Calculated properties

a single Fe adatom at an A step (with a square microfacet) of Pd(111) | PBEsol (remark: the same calculation in r2SCAN+rVV10 missed its lab check on metal adatoms; the adatom is metastable, as it's lower once it enters or rearranges the surface) | step-foot adsorption energy, E_ads = E(slab+atom) − E(slab) − E(atom): -5.555 eV
amorphous In-Ga-Zn oxide (In:Ga:Zn = 2:3:1), O atom (bonded to 2 Ga and 1 Zn; to 2 In and 1 Ga without the defect; 1.74 Å from the defect) at an O vacancy holding one H (charge +1; as H on metal; the missing O was bonded to 2 Ga and 1 Zn; nearest metals Ga at 1.7 Å, Ga at 1.7 Å, Zn at 2.6 Å, Ga at 3.5 Å and Zn at 3.5 Å) | r2SCAN (remark: not checked against measurements; a learned potential made the glass; includes a lasting rearrangement of the glass; without the cell's charged background, about 0.2 eV higher per unit of positive charge; with the core hole its sign may differ) | initial-state O 1s core-level binding energy shift relative to the O average in the defect-free film: 0.08 eV | initial-state contribution to the O 1s binding energy shift, referenced to the same atom with no defect present: 0.25 eV
ZnO, nearest-neighbor S(O)–Na(Zn) pair, charge 0, spin 1/2, about C3v symmetry, nucleus: Zn with 4 O at 1.94 to 2.01 Å, 5.04 Å from the atom with the most spin, mean of 3 alike | r2SCAN on HSE06 geometries (remark: this charge is never the stable one; the isotropic part lacks core polarization) | ⁶⁷Zn isotropic hyperfine interaction A_iso: -4.95 MHz | Zn-67 anisotropic HFCC A_dip (A∥ = A_iso + 2A_dip): 0.95 MHz
Si2Cl6/Pt(111), clean surface, coverage 0.94 per nm², reacted: split into SiCl3 (on Pt), SiCl2 (on Pt) and Cl (on Pt), 1 Si-Si and 1 Si-Cl bonds opened | r2SCAN+rVV10 (remark: this method missed its lab check; other products may be lower) | reactive chemisorption energy, gas-phase reference (negative = exothermic): -4.19 eV
the reaction AlH3(N(CH3)3)* → AlH2(N(CH3)3)* + H* on Ir(111) precovered with 6.8 Cl per nm², 1.03 nm² cell | rev-vdW-DF2 (remark: this method missed its lab check on clean surfaces' barriers; the saddle has no imaginary mode on a rigid slab; the clean surface's value is doubtful) | ETS(covered) − ETS(clean), both relative to the gas phase: -0.21 eV
N diffusion along the coincidence interface of Cu(111) with N-terminated TiN(111), 4:3 surface unit cells, twist angle 30°, in-plane strain in TiN of -2.4% and -2.4% | RPBE (remark: the same calculation in r2SCAN missed its lab check; an idealized interface) | segregation energy referenced to the solute's lowest-energy site in bulk Cu (negative values favor segregation): -0.11 eV
aqueous complex-formation reaction Cu(H2O)4⁺ + C6H8N3O2⁻ = Cu(C6H8N3O2)(H2O)⁰ + 3 H2O, ligand, in any protonation state: L-histidinate | ωB97M-V/SMD//B3LYP-D4 with no outer waters (remark: this method missed its lab check; the method's mean absolute error on like measurements is 9.3 log units) | log10 of the complex formation constant at 25 °C: 14.1 | standard free energy of reaction (ΔG°_r, 25 °C): -80.6 kJ mol⁻¹
C on Ga's site with added H near the interface of Al2O3 on GaN(0001), Al2O3/GaN interface 1, gallium-polar (0001) orientation of the GaN, 3.3 Å into the GaN | HISS (remark: one site in one model; the passivant doesn't stay bonded at the defect; the same calculation in HSE06 missed its lab check) | (+2/0) charge transition level above the VBM of GaN: 2.66 eV